{"formula": "AlInBP3", "sg": "Pmn2_1, No. 31", "case": "Si_{In} center, 1 in 4", "xc": "AM05", "remark": "doubtful: it includes the strain energy of another functional's geometry", "substitution energy E_sub [eV]": 0.26}
{"formula": "SnPdScLi", "sg": "F-43m, No. 216", "case": "Ga_{Sn} center, 1 in 8", "xc": "r2SCAN meta-GGA", "substitution energy E_sub [eV]": 0.49}
{"formula": "CrB-type ZrSi", "case": "Sn_{Si} center, 1 in 12", "xc": "PET-MAD-S 1.6 (machine-learned potential)", "substitution energy E_sub [eV]": 1.56}
{"formula": "thortveitite-type Ca2As2O7", "case": "H_{O} center (site 1 of 3), 1 in 21", "xc": "GGA-PBEsol", "remark": "doubtful: the cell's symmetry or starting geometry may have kept it from a lower structure", "substitution energy E_sub [eV]": 3.20}
{"formula": "Nb2C", "sg": "P-3m1, No. 164", "case": "Sb_{Nb} center, 1 in 18", "xc": "rev-vdW-DF2", "remark": "doubtful: it includes the strain energy of another functional's geometry", "substitution energy E_sub [eV]": 3.13}
{"formula": "Al2Ru", "sg": "I4/mmm, No. 139", "case": "Ni_{Al} center, 1 in 18", "xc": "GGA-PBEsol", "remark": "doubtful", "substitution energy E_sub [eV]": 1.20}
{"formula": "ZnFrAs", "sg": "P-6m2, No. 187", "case": "Ag_{Zn} center, 1 in 12", "xc": "r2SCAN meta-GGA", "substitution energy E_sub [eV]": 1.02}
{"formula": "Au", "case": "Nb_{Au} center, 1 in 27", "xc": "GGA-PBEsol", "remark": "doubtful", "substitution energy E_sub [eV]": 0.41}
{"formula": "Al6MoTi", "sg": "P4/mmm, No. 123", "case": "Hg_{Al} center (next to 8 Al and 4 Ti), 1 in 24", "xc": "r2SCAN meta-GGA", "substitution energy E_sub [eV]": 1.34}
{"formula": "Mg3BN3", "sg": "P4/mmm", "case": "P substituting for B, 1 in 8", "xc": "PET-OMat-S (machine-learned potential)", "substitution energy E_sub [eV]": 2.06}
{"formula": "CaAgCu4", "sg": "F-43m", "case": "Hf substituting for Ca, 1 in 4", "xc": "DFT-LDA", "remark": "doubtful: it includes the strain energy of another functional's geometry", "substitution energy E_sub [eV]": -0.18}
{"formula": "Sr2Ni9Ga", "sg": "Cmmm", "case": "Cd substituting for Ga, 1 in 4", "xc": "r2SCAN meta-GGA", "remark": "doubtful", "substitution energy E_sub [eV]": 1.16}
{"formula": "MgB7", "sg": "C2/m", "case": "Te substituting for Mg (12-fold site), 1 in 8", "xc": "rMS-RPBEl", "remark": "doubtful: it includes the strain energy of another functional's geometry", "substitution energy E_sub [eV]": 7.57}
{"formula": "rock-salt NbC", "sg": "Fm-3m", "case": "Mn substituting for Nb, 1 in 16", "xc": "HSE06 hybrid DFT", "remark": "doubtful", "substitution energy E_sub [eV]": 2.99}
{"formula": "Y3LaCa4Te8", "sg": "R-3m, No. 166", "case": "Br_{Te} center (next to 3 Ca, 1 La and 2 Y), 1 in 16", "xc": "r2SCAN+SOC", "remark": "doubtful: it includes the strain energy of another functional's geometry", "substitution energy E_sub [eV]": 0.70}
{"formula": "In2Cu3Pd3", "sg": "Pmmm, No. 47", "case": "Ge_{In} center, 1 in 8", "xc": "r2SCAN+SOC", "remark": "doubtful: it includes the strain energy of another functional's geometry", "substitution energy E_sub [eV]": 0.59}